Computed values

With HSE06, we obtain for BeCO3 in P3121 a theoretical band gap of 8.06 eV.

With r2SCAN, we obtain for the (010) surface of Al$_2$GeO$_5$ in #62 a surface energy of 0.78 J m-2.

Calculations on the (010) surface of Tl2Cr3O12 in C2/c with r2SCAN+U yield an adsorption energy of H$_2$O at a cation site of -1.23 eV, an adsorption energy of NH$_3$ at a cation site of -1.72 eV and a cation-site adsorption energy of H$_2$O relative to that of NH$_3$ of 0.49 eV.

Calculations on SrCa$_3$CdO$_5$ in #160 with r2SCAN yield a volume per atom of 14.2 Å^3/atom.

With G0W0 from r2SCAN, we obtain for orthorhombic zinc silicon nitride (start: r²SCAN) a minimum direct band gap E$_g$ (G0W0 on r2SCAN) of 5.55 eV and a difference between the direct and fundamental band gaps (G0W0 from r2SCAN) of 0.35 eV.

With HSE06, we obtain for CsSmP2S6 in P21 (remark: 4f levels left out) a theoretical smallest direct band-gap energy E$_g$,dir of 3.71 eV and a theoretical band gap including spin-orbit coupling of 3.67 eV.

Calculations on tetragonal NaGaTe2 in I-42d, #122 with r2SCAN yield a magnetic moment per atom of 0.00 μB per atom.

With r2SCAN, we obtain for Mg$_3$PtSi$_4$P$_8$ in #81 a crystal density of 3.24 g cm⁻³ and a cohesive energy of 3.98 eV/atom.

With PBE0, we obtain for TlCa$_{15}$ScSi$_7$O$_{32}$ in #6 a theoretical band gap of 5.25 eV.

Calculations on Ta$_6$RhTe in #63 with PBEsol yield a modulus of rigidity (G) of 39 GPa and a Young's modulus (Y) of 109 GPa.

Calculations on V$_{13}$O$_{16}$ in #217 with r2SCAN yield a Wulff-shape surface energy Σγ_hkl A$_{hkl}$/ΣA_hkl of 1.24 J m-2, an ECS flatness of 1, a crystal elongation from the Wulff construction of 1 and an E$_f$ of a 5 nm nanoparticle of -2.362 eV/atom.

Calculations on MnFe$_5$Si$_4$ in #166 with r2SCAN yield a K$_0$ of 245 GPa.

With r2SCAN, we obtain for Zr$_3$Nb$_2$MnGe$_3$ in #59 a magnetic moment per atom of 0.00 μB per atom.

Calculations on V$_{\mathrm{Ni}}$[0] in Ni$_7$FeO$_8$ in #139 (Ni-rich chemical potentials) with r2SCAN+U yield a formation energy of 0.39 eV.

With r2SCAN, we obtain for the (310) surface of AlIr$_2$O$_6$ in #60 a surface energy of 1.36 J m-2.

With r2SCAN, we obtain for V$_{\mathrm{Au}}$[0] in Sc$_2$CuAu in #225 a net magnetic moment of the vacancy supercell relative to the pristine supercell of 0.00 μB.